First-principles data

According to ωB97M-V//ωB97X-D3(BJ), the gas-phase dissociation AlH2(OiPr)⁻ → AlH(OiPr) + H⁻ (remark: not checked against measurements) has a dissociation energy at 0 K of 2.92 eV.
According to ωB97M-V//ωB97X-D3(BJ), RuH(CO)⁻(g) → Ru(CO)⁻(g) + H(g) (remark: not checked against measurements; a ground state's spin is unsure) has a dissociation energy at 0 K of 2.89 eV.
According to ωB97M-V//ωB97X-D3(BJ), the reaction Mg(SH)⁺(g) → Mg⁺(g) + SH(g) (remark: not checked against measurements) has a dissociation energy at 0 K of 2.33 eV.
According to ωB97M-V//ωB97X-D3(BJ), the H⁻ + (CH3)2CHNC(CH3)2 dissociation channel of isolated NiPr2⁻ (parent molecule: diisopropylaminyl radical) (remark: not checked against measurements) has a dissociation energy at 0 K of 1.17 eV.
According to ωB97M-V//ωB97X-D3(BJ), WOI⁻(g) → WI⁻(g) + O(g) (remark: not checked against measurements; a ground state's spin is unsure) has a dissociation energy at 0 K of 7.58 eV.
According to ωB97M-V//ωB97X-D3(BJ), CO elimination from gaseous MnI(CO)⁺ yielding MnI⁺ (remark: not checked against measurements) has a dissociation energy at 0 K of 1.09 eV.
According to ωB97M-V//ωB97X-D3(BJ), the F⁻ + Co(CO)3 dissociation channel of isolated CoF(CO)3⁻ (remark: not checked against measurements) has a dissociation energy at 0 K of 2.38 eV.
According to ωB97M-V//ωB97X-D3(BJ), the gas-phase dissociation MoCl5(SMe2)⁺ → MoCl4(SMe2) + Cl⁺ (remark: not checked against measurements; far from the other functionals; a ground state's spin is unsure) has a dissociation energy at 0 K of 5.70 eV.
According to ωB97M-V//ωB97X-D3(BJ), OH elimination from gaseous AlH(OH)2⁺ yielding AlH(OH)⁺ (remark: not checked against measurements; a structure keeps a stray imaginary mode) has a dissociation energy at 0 K of 1.83 eV.
At the ωB97M-V//ωB97X-D3(BJ) level, the gas-phase dissociation LaCl2(OiPr)⁺ → LaCl(OiPr)⁺ + Cl (remark: not checked against measurements) shows a dissociation energy at 0 K of 1.44 eV.
At the ωB97M-V//ωB97X-D3(BJ) level, formation of the Br⁺ fragment ion from gaseous TaOBr⁺ by neutral loss of TaO (remark: not checked against measurements) shows a dissociation energy at 0 K of 7.38 eV.
According to ωB97M-V//ωB97X-D3(BJ), the gas-phase dissociation NbO2(OH)⁺ → NbO(OH)⁺ + O (remark: not checked against measurements) has a dissociation energy at 0 K of 3.87 eV.
According to ωB97M-V//ωB97X-D3(BJ), the gas-phase dissociation PH(iPr)⁺ (rearranged) → PH + iPr⁺ (remark: not checked against measurements) has a dissociation energy at 0 K of 2.28 eV.
According to ωB97M-V//ωB97X-D3(BJ), the gas-phase dissociation iPrNH2⁺ → (CH3)2CNH2⁺ + H (parent molecule: isopropylamine) (remark: not checked against measurements) has a dissociation energy at 0 K of 0.38 eV.
According to ωB97M-V//ωB97X-D3(BJ), the gas-phase dissociation ScH(OMe)2⁺ → ScH(OMe)⁺ + OCH3 (remark: not checked against measurements) has a dissociation energy at 0 K of 2.35 eV.
According to ωB97M-V//ωB97X-D3(BJ), the gas-phase dissociation P(vinyl)⁺ (rearranged) → P + C2H3⁺ (remark: not checked against measurements) has a dissociation energy at 0 K of 3.50 eV.
According to ωB97M-V//ωB97X-D3(BJ), the gas-phase dissociation IrCp(CO)(CNMe)⁺ → IrCp(CO) + CNMe⁺ (CNMe: methyl isocyanide) (remark: not checked against measurements; a ground state's spin is unsure) has a dissociation energy at 0 K of 7.84 eV.
At the ωB97M-V//ωB97X-D3(BJ) level, the gas-phase dissociation CH2FCF3⁻ (much stretched) → CF3CH2⁻ + F (parent molecule: 1,1,1,2-tetrafluoroethane) (remark: not checked against measurements; the ion is at best metastable) shows a dissociation energy at 0 K of 2.66 eV.
According to ωB97M-V//ωB97X-D3(BJ), the gas-phase dissociation AlCl2(hfac)⁺ → AlCl(hfac)⁺ + Cl (hfac: hexafluoroacetylacetonato) (remark: not checked against measurements) has a dissociation energy at 0 K of 1.41 eV.
According to ωB97M-V//ωB97X-D3(BJ), the gas-phase dissociation CH3C≡CH⁺ → CH3CC⁺ (rearranged) + H (parent molecule: propyne) (remark: not checked against measurements) has a dissociation energy at 0 K of 4.09 eV.
At the ωB97M-V//ωB97X-D3(BJ) level, the gas-phase dissociation MoMeF2⁻ → MoMeF + F⁻ (remark: not checked against measurements) shows a dissociation energy at 0 K of 3.16 eV.
At the ωB97M-V//ωB97X-D3(BJ) level, the gas-phase dissociation tBu⁻ → CMe2⁻ + CH3 (parent molecule: tert-butyl radical) (remark: not checked against measurements; the ion is at best metastable) shows a dissociation energy at 0 K of 3.61 eV.
According to ωB97M-V//ωB97X-D3(BJ), gas-phase elimination of atomic oxygen from TaO(OH)2⁺ yielding Ta(OH)2⁺ (remark: not checked against measurements; a ground state's spin is unsure) has a dissociation energy at 0 K of 6.94 eV.
According to ωB97M-V//ωB97X-D3(BJ), the gas-phase dissociation Si(OEt)⁻ → Si + OEt⁻ (remark: not checked against measurements) has a dissociation energy at 0 K of 3.33 eV.